First-principles data

Compound  Space group  Theory  Electron Fermi-surface complexity factor from one-shot GW  m_e* (G0W0, lightest direction) [m0]  G₀W₀ conduction-band effective mass in the heavy-mass direction [m0]  Assured n-type complexity factor calculated with G0W0  Assured electron DOS mass m_de from one-shot GW [m0]
BiInSe  Pnma, orthorhombic  G0W0 from r2SCAN  2  0.10  0.22  2  0.22
Cd2SnSiP4  I-4  G0W0 from r2SCAN  0.9  0.14  0.20  0.9  0.15
Ca2Ti3O8  C2/m, monoclinic  G0W0 from r2SCAN  1.5  1.34  5.75  1.4  2.58
K2Zn3SiAs4  C222, orthorhombic  G0W0 from r2SCAN  1.6  0.18  1.91  1.6  0.36
α-BiTaO4  -  G0W0 from r2SCAN  2.3  1.09  4.00  2.3  2.54
RbAg2AsO4  I-42m, tetragonal  G0W0 from r2SCAN  1  0.29  0.33  1  0.29
Ag2SiO3  P212121, orthorhombic  G0W0 from r2SCAN  1  0.41  0.57  1  0.48